Computed values

r2SCAN meta-GGA run on ZnInCrS4 (space group Imma, no. 74) finished: one-dimensional rms displacement of Zn atoms at 0 K = 0.047 angstrom, one-dimensional rms displacement of In atoms at 0 K = 0.039 angstrom, one-dimensional rms displacement of Cr atoms at 0 K = 0.042 angstrom, one-dimensional rms displacement of S atoms at 0 K = 0.048 angstrom